- amorphous In-Zn oxide (In:Zn = 2:1), In atom (bonded to 6 O; 2.88 Å from the defect) at interstitial H (charge -1; as a hydroxyl; nearest metals Zn at 2.4 Å, In at 2.6 Å, In at 2.7 Å, Zn at 2.8 Å and In at 2.9 Å): r2SCAN (remark: such values missed their lab check, which had only other elements; a learned potential made the glass; it may ionize in a larger cell; metals trap two of the electrons, and in HSE06 such forms are almost never as stable as charge +1; includes a lasting rearrangement of the glass) quadrupole coupling C_Q of ¹¹⁵In 290 MHz, field-gradient asymmetry η 0.46